DFT results

compound	space group	case	functional	result
Ru6 Si5 Ti1	Cmmm	-0.5% uniaxial strain along [010]	DFT (r2SCAN)	electronic density of states near the Fermi level (within about 0.4 eV) 0.166 states/eV per atom; elastic strain energy 0.305 meV/atom; uniaxial stress (+ tensile, − compressive) -1.498 GPa
Cr3 Hf2 N6 Nb1	P3m1	at 2.5 GPa	DFT (PBEsol)	electronic density of states near the Fermi level (within about 0.4 eV) 0.408 states/eV per atom; spin polarization ratio near the Fermi energy 15.48 %; maximum site-projected spin moment 2.390 Bohr magnetons
C2 N2 S1 Sc8 Se3	C2/m	-3% biaxial strain in the (001) plane	DFT (PBEsol)	electronic density of states near the Fermi level (within about 0.4 eV) 0.259 states/eV per atom; elastic strain energy 25.97 meV/atom; half-trace of the in-plane stress tensor (compression negative) -9.377 GPa
Cd1 In4 S3	P2/c	-	hybrid DFT (HSE06)	electronic density of states near the Fermi level (within about 0.4 eV) 0.217 states/eV per atom
Ba3 O9 Sc2 Zr1	P3̄m1	-	DFT (r2SCAN)	electronic density of states near the Fermi level (within about 0.4 eV) 0.803 states/eV per atom
In1 Nb2 Pd1 V2	Cmm2	-	DFT (PBEsol)	electronic density of states near the Fermi level (within about 0.4 eV) 0.828 states/eV per atom
Fe1 Sc3 Se6	R3̄	-	PBEsol+SOC	electronic density of states near the Fermi level (within about 0.4 eV) 0.548 states/eV per atom; maximum site-projected spin moment 3.410 Bohr magnetons; largest single-atom μ_orb (magnitude) 0.131 Bohr magnetons
ordered Hg₂Se₀.₅S₀.₅	R3̄m	on the lattice of In4SeS	DFT (PBEsol)	electronic density of states near the Fermi level (within about 0.4 eV) 0.428 states/eV per atom